[HSE06] Bi2SnTe4 (R-3m), (10-17) surface, ending in half a plane of Bi2SnTe2 over Te, from the bulk band edges: ionization energy = 4.86 eV
[r2SCAN] cadmium zinc sulfide (CdZn₃S₄) (P-43m), (210) surface plane, terminated by Cd (out of CdZn), with S, half a plane of Zn and S beneath, from the bulk band edges: ionization energy = 5.65 eV
[r2SCAN+rVV10] AsBi₃S₆ (110) (Cmc2₁), S-terminated, with Bi beneath: half the trace of the surface stress tensor (tensile positive) = 0.2 N/m
[r2SCAN+rVV10] MgZnSe2 (Pmc21), (110) surface, ending in MgZnSe2 over MgZnSe2: energy of filled surface states above the top of the valence band = 0.13 eV, half the trace of the surface stress tensor (tensile positive) = 0.1 N/m
[r2SCAN] Cu6SnWSe8 (F-43m), (110) surface, ending in half a plane of Cu4Se4 over Cu2SnWSe4, from the bulk band edges: ionization energy = 4.92 eV
[r2SCAN] scandium iron rhodium boride (Sc₂FeRh₅B₂) (P4/mbm), (210) surface plane, Sc-terminated, with 2 Rh (out of FeRh₃) and Sc beneath and, on the other side, Sc-terminated, with FeRh (out of FeRh₃) and Sc beneath: mean specific surface energy = 2.41 J/m^2, average isotropic surface stress (positive = tensile) = 2.1 N/m
[r2SCAN+U+rVV10] Co2MnO6 (Cmce): calculated monolayer bandgap E_g = 1.60 eV, calculated minimum spin-conserving direct band gap of the monolayer = 1.83 eV
[HSE06] SeTe₂ (11-20) (R3m), SeTe2-terminated, with SeTe2 beneath, from the bulk band edges: EA = 4.48 eV
[r2SCAN with HSE06 band edges] strontium yttrium aluminum oxide (Sr₆Y₂Al₄O₁₅) (C2), Sr vacancy, site 4c at 0.16 0.56 0.97 (remark: further charges may be stable): zero-phonon line energy E_ZPL for capture of an electron by the defect with charge -1 = 4.06 eV, structural relaxation energy after a defect of charge -1 captures an electron = 1.24 eV, average vibrational quantum for electron capture by a centre of charge -1 = 57 meV, lower limit of the Huang-Rhys parameter for electron capture at q = -1 = 21.6, classical barrier for nonradiative electron capture in the -1 charge state = 1.61 eV, luminescence band maximum for radiative capture of an electron by the defect with charge -1 = 2.82 eV
[r2SCAN with HSE06 band edges] barium gold oxide (BaAu₂O₄) (I4₁/a), H interstitial, in equilibrium with the phases into which the crystal would decompose (remark: further charges may be stable): formation energy (charge +1, Fermi level at VBM) = -0.07 eV, formation energy (charge 0, Fermi level at VBM) = 2.13 eV, formation energy (charge -1, Fermi level at VBM) = 4.14 eV
[r2SCAN+rVV10] silver copper zirconium telluride (AgCuZrTe₃) (C2/m), (40-1) surface plane, Te-terminated, with Cu and Te beneath, from the bulk band edges: ionization energy = 4.86 eV
[HSE06] fergusonite NbO₄Y, N atom occupying an O lattice site, site 8f at 0.25 0.47 0.2: (+3/+2) triple donor level above the valence band = 1.08 eV, (+3/+2) triple donor level below the conduction band = 4.16 eV
[r2SCAN] strontium palladium oxide (SrPdO₃) (C222₁), (010) surface plane, terminated by half a plane of Sr₂O₂, with 2 O beneath, from the bulk band edges: ionization energy = 4.83 eV
[r2SCAN with HSE06 band edges] Na2PdO2 (Immm), F on O's site: photoluminescence linewidth at 300 K for recombination of a conduction-band electron with the defect in charge state +1 = 0.46 eV
[r2SCAN with HSE06 band edges] α-PbO2-type SnO2 (Pbcn), Ga on Sn's site (remark: further charges may be stable): N_unpaired (q = 0) = 1, N_unpaired (q = -1) = 0.00
[DD-RSH-CAM] Al₄CO₄ (Cmc2₁), C vacancy (remark: further charges may be stable): (-1/-2) double acceptor level above the valence band = 6.27 eV, (-1/-2) double acceptor level below the conduction band = 0.45 eV
[r2SCAN] vanadium gallium silicide (V₆GaSi) (Pm-3), (111) surface plane, terminated by 3 V, with Ga beneath: vacuum work function = 3.91 eV
[r2SCAN+rVV10 with HSE06 band edges] BiAl2Se4 (P4/nnc), Se vacancy, in the growth that favours it most: formation energy with the Fermi level at midgap = 2.35 eV
[r2SCAN+rVV10 with HSE06 band edges] In3AlAs4 (P-43m), As vacancy (remark: further charges may be stable): E_ZPL (hole capture, initial charge -1) = 0.76 eV, relaxation energy E_rel (hole capture, initial charge -1) = 0.38 eV, average phonon energy for hole capture in charge state -1 = 12 meV, Huang–Rhys factor (lower bound) for hole capture in the -1 charge state = 30.8, classical barrier for nonradiative hole capture in charge state -1 = 0.10 eV, free-to-bound emission peak (radiative hole capture, initial q = -1) = 0.38 eV
[r2SCAN on a learned potential's paths] YTi₂Ga₄ intermetallic (I4/mmm), Ga vacancy diffusion, path: the easiest that leads in all three directions: activation energy for migration in all three dimensions = 0.97 eV
[DD-RSH-CAM] Ag3PSe4 (Pmn21), F on Se's site, site 4b at 0.23 0.64 0.5: (+1/0) donor level above the valence band = 1.66 eV, (+1/0) donor level below the conduction band = 0.02 eV
[r2SCAN] Ca2Ta2O7 (Cmc21), (010) surface, ending in CaO over O: E_surf = 0.64 J/m^2
[HSE06] α-MgO₄S (110), terminated by half a plane of Mg, with O beneath, from the bulk band edges: EA = 0.67 eV
[r2SCAN] alpha-Al2O3 (R-3c), Ca on Al's site next to La on Al's site: pair binding energy (isolated defects minus complex) for Ca_Al⁺¹ + La_Al⁺¹ → (Ca_Al–La_Al)⁺² = 0.38 eV, pair binding energy (isolated defects minus complex) for Ca_Al⁰ + La_Al⁰ → (Ca_Al–La_Al)⁰ = 0.78 eV, pair binding energy (isolated defects minus complex) for Ca_Al⁻¹ + La_Al⁰ → (Ca_Al–La_Al)⁻¹ = 0.22 eV